Calculated properties

## monoclinic AlInO<sub>3</sub> [Cm, no. 8]
MACE-MPA-0 (machine-learned potential) results
cell volume per atom: 11.8 Å³ per atom

## cubic CoMgO<sub>8</sub>V<sub>4</sub> [F-43m, no. 216], in the unit cell of CoMgCr<sub>4</sub>O<sub>8</sub>
HSE03 results
magnetic moment per atom: 0.79 Bohr magnetons per atom